Simulation summary

HSE06 on r2SCAN geometries predicts that an O atom (bonded to 1 In and 3 Zn; 3.74 Å from the defect) at an O vacancy (charge 0; the missing O was bonded to 2 In and 1 Ga; nearest metals Ga at 1.6 Å, In at 1.7 Å, In at 2.2 Å, Zn at 3.8 Å and In at 3.9 Å) in In-Ga-Zn oxide (amorphous, 2:1:1 metal atomic ratio) (remark: such values missed their lab check; a learned potential made the glass) has a C_Q (e²qQ/h) of ¹⁷O of 4.45 MHz.
HSE06 on r2SCAN geometries predicts that an O atom (bonded to 2 In and 2 Zn; 2.64 Å from the defect) at an O vacancy holding one H (charge +1; as H on metal; the missing O was bonded to 3 In; nearest metals In at 1.9 Å, In at 2.1 Å, In at 2.1 Å, Zn at 3.2 Å and Zn at 3.4 Å) in low-density amorphous InGaZnO4 (4.75 g/cm³) (remark: such values missed their lab check; a learned potential made the glass) has a C_Q (e²qQ/h) of ¹⁷O of -1.32 MHz.
r²SCAN predicts that an O atom (bonded to 3 In and 1 Zn at 1.98 to 2.22 Å) in In-Ga-Zn oxide (amorphous, 2:3:1 metal atomic ratio) (quenched sample no. 2, free of defects) (remark: such values missed their lab check; a learned potential made the glass) has a C_Q (e²qQ/h) of ¹⁷O of 1.44 MHz and an asymmetry parameter of the nuclear quadrupole interaction of 0.28.
r²SCAN predicts that an O atom (of a hydroxyl; neighbours Ga at 1.92 Å (which has 3 O), In at 2.32 Å (6 O), In at 2.34 Å (6 O); H at 0.970 Å; 0.97 Å from the defect) at an O vacancy holding two H (charge +2; as one H on metal and a hydroxyl; the missing O was bonded to 2 In and 2 Ga; nearest metals Ga at 2.0 Å, In at 2.2 Å, Ga at 2.2 Å, In at 2.7 Å and Ga at 3.4 Å) in a-In-Ga-O (cation ratio In:Ga = 3:1) (remark: such values missed their lab check; a learned potential made the glass) has a C_Q (e²qQ/h) of ¹⁷O of -6.27 MHz and an asymmetry parameter of the nuclear quadrupole interaction of 0.69.
HSE06 on r2SCAN geometries gives an O atom (bonded to 2 Ga and 1 Zn; 3.70 Å from the defect) at interstitial H (charge -1; as H on metal; nearest metals In at 1.8 Å, In at 2.6 Å, In at 3.2 Å, In at 3.4 Å and Ga at 3.4 Å) in In-Ga-Zn oxide (amorphous, 1:2:1 metal atomic ratio) (remark: such values missed their lab check; a learned potential made the glass; usually not the lowest form at this charge; the sign means little, as η is near 1) a C_Q (e²qQ/h) of ¹⁷O of -5.31 MHz.
LAK on r2SCAN geometries predicts that an O atom (bonded to 1 In, 1 Ga and 1 Zn; 3.78 Å from the defect) at an O vacancy (charge 0; the missing O was bonded to 2 In and 1 Zn; nearest metals In at 1.6 Å, In at 2.3 Å, Ga at 2.8 Å, Zn at 2.9 Å and Ga at 3.4 Å) in In-Ga-Zn oxide (amorphous, 3:2:1 metal atomic ratio) (remark: such values missed their lab check; a learned potential made the glass) has a C_Q (e²qQ/h) of ¹⁷O of -3.22 MHz.
LAK on r2SCAN geometries gives an O atom (bonded to 4 Ga; 3.84 Å from the defect) at interstitial H (charge +1; as a hydroxyl; nearest metals Ga at 2.2 Å, Ga at 2.3 Å, Ga at 2.6 Å, Ga at 2.9 Å and Ga at 2.9 Å) in amorphous form of Ga2O3 (remark: such values missed their lab check; a learned potential made the glass; includes a lasting rearrangement of the glass) a C_Q (e²qQ/h) of ¹⁷O of -2.97 MHz.
HSE06 on r2SCAN geometries gives an O atom (bonded to 3 In and 1 Ga; 3.29 Å from the defect) at an O vacancy holding two H (charge 0; as two H on metals; the missing O was bonded to 2 In, 1 Ga and 1 Zn; nearest metals In at 2.1 Å, In at 2.1 Å, Ga at 2.3 Å, Zn at 2.8 Å and Ga at 3.3 Å) in amorphous In-Ga-Zn oxide (In:Ga:Zn = 3:1:2) (remark: such values missed their lab check; a learned potential made the glass; includes a lasting rearrangement of the glass) a C_Q (e²qQ/h) of ¹⁷O of -3.94 MHz.
r²SCAN gives an O atom (bonded to 1 In, 1 Ga and 1 Zn at 1.82 to 2.21 Å) in In-Ga-Zn oxide (amorphous, 1:1:4 metal atomic ratio) (quenched sample no. 2, free of defects) (remark: such values missed their lab check; a learned potential made the glass) a C_Q (e²qQ/h) of ¹⁷O of 5.28 MHz and an asymmetry parameter of the nuclear quadrupole interaction of 0.60.
r²SCAN gives an O atom (bonded to 2 In, 1 Ga and 1 Zn; 2.47 Å from the defect) at an O vacancy (charge 0; the missing O was bonded to 1 Ga and 2 Zn; nearest metals Ga at 1.6 Å, Zn at 1.7 Å, Zn at 1.7 Å, Zn at 3.0 Å and Zn at 3.2 Å) in amorphous In-Ga-Zn oxide (In:Ga:Zn = 5:1:3) (remark: such values missed their lab check; a learned potential made the glass) a C_Q (e²qQ/h) of ¹⁷O of -2.74 MHz and an asymmetry parameter of the nuclear quadrupole interaction of 0.18.
HSE06 on r2SCAN geometries predicts that an O atom (bonded to 1 In, 1 Ga and 1 Zn at 1.83 to 2.18 Å) in In-Ga-Zn oxide (amorphous, 4:2:3 metal atomic ratio) (quenched sample no. 6, free of defects) (remark: such values missed their lab check; a learned potential made the glass) has a C_Q (e²qQ/h) of ¹⁷O of 5.67 MHz.
r²SCAN gives an O atom (bonded to 1 Ga and 3 Zn; 3.97 Å from the defect) at interstitial H (charge -1; as a hydroxyl; nearest metals Zn at 2.4 Å, Zn at 2.5 Å, Zn at 2.6 Å, Zn at 2.8 Å and Ga at 2.8 Å) in amorphous Ga-Zn oxide (Ga:Zn = 2:1) (remark: such values missed their lab check; a learned potential made the glass; metals trap two of the electrons, and in HSE06 such forms are almost never as stable as charge +1; includes a lasting rearrangement of the glass) a C_Q (e²qQ/h) of ¹⁷O of 1.74 MHz and an asymmetry parameter of the nuclear quadrupole interaction of 0.76.